DFT results

At the PBEsol on HSE06 geometries level, an O vacancy (charge +2; 2.9 Å into the amorphous SiO2 from the interface; nearest its centre are O at 2.6 Å, O at 2.6 Å and O at 2.7 Å) in a stack of amorphous InGaZnO4 capped with amorphous SiO2 (model no. 2) (remark: atoms' shifts narrowly missed their lab check; one small model of the interface; includes a wider rearrangement of the stack; atoms move off their sites) shows an initial-state Si 2p binding energy shift due to the defect, for a single atom 3.5 Å from the defect centre of 0.51 eV, an initial-state O 1s binding energy shift due to the defect, for a single atom 3.6 Å from the defect centre of 0.48 eV, an initial-state Si 2p binding energy shift due to the defect, for a single atom 3.7 Å from the defect centre of 0.70 eV and an initial-state O 1s binding energy shift due to the defect, for a single atom 3.8 Å from the defect centre of 0.56 eV.